Simulation summary

We ran PET-OMAD-S (machine-learned potential) on Zr3Nb3C4 in C2 and found that its atomic volume is 13.8 Å3/atom.

When monoclinic Al$_3$GaN$_4$ in No. 12 (4 GPa) is calculated with PET-OMat-S (machine-learned potential), the atomic volume is 8.6 Å3/atom.

We ran r2SCAN+SOC on tetragonal AuBaGe$_3$ in No. 107 and found that its electronic density of states near the Fermi level (within about 0.4 eV) is 0.249 states/eV per atom.

When alpha′-Ag3In in Pm-3m (+2.25% shear strain between [001] and [110]) is calculated with DFT-PBEsol (remark: without LO-TO splitting), the highest-frequency Γ mode without LO–TO splitting is 159 cm^-1.

We ran hybrid DFT (HSE06) on rhombohedral Mg$_4$Te$_5$Zn in No. 160 and found that its calculated band gap is 2.51 eV.

We ran hybrid DFT (HSE06) on monoclinic Ba$_3$O$_2$S$_4$Sr$_3$ in No. 8 and found that its volumetric mass density is 4.385 g/cc, its mean nearest-neighbour distance is 2.826 angstrom, its unit-cell parameter a is 21.87 angstrom, its cell parameter along the b axis is 4.132 angstrom, its c is 7.403 angstrom and its ∠(a, c) of the conventional cell is 109.0 degrees.

We ran PET-OMat-S (machine-learned potential) on Hg3SSeTe in P3m1, No. 156 and found that its atomic volume is 31.5 Å3/atom.

When tetragonal AgGaSi$_5$ in No. 123 is calculated with MACE-MPA-0 (machine-learned potential) (remark: without LO-TO splitting), the highest-frequency Γ mode without LO–TO splitting is 273 cm^-1.